{"formula": "TiGe2TaO6", "sg": "P4/mmm, no. 123", "xc": "DFT (LDA)", "remark": "doubtful: it includes the strain energy of another functional's geometry", "formation energy [eV/atom]": -2.3}
{"formula": "HgLiTe", "sg": "Pnma, no. 62", "xc": "DFT-PBEsol", "density of states within about 0.4 eV of the Fermi level [states/eV per atom]": 0.289}
{"formula": "ordered Hg0.375Zn0.625S", "sg": "Pm, no. 6", "case": "under uniaxial strain of +3% in the [010] direction", "xc": "DFT (LDA)", "volume [Å³/atom]": 21}
{"formula": "Ga5ScN6", "sg": "P3m1, no. 156", "xc": "DFT-PBE", "volume [Å³/atom]": 12}
{"formula": "Al3B3N5Sb", "sg": "P3m1, no. 156", "xc": "DFT-HSE06", "calculated band gap [eV]": 0.0}
{"formula": "ordered W0.4Mo0.6N", "sg": "P-6m2, no. 187", "xc": "MACE-MPA-0 (machine-learned potential)", "volume [Å³/atom]": 10}
{"formula": "Si2N2O", "sg": "Cmc21", "xc": "DFT-PBEsol", "hole mass (harmonic mean over directions) [m_e]": 2.258}
{"formula": "Ga8TeSe7", "sg": "P3m1", "case": "-1.6% biaxial strain in the (0001) plane", "xc": "PBE+D3(BJ)", "remark": "doubtful", "mean electron effective mass [m_e]": 0.34}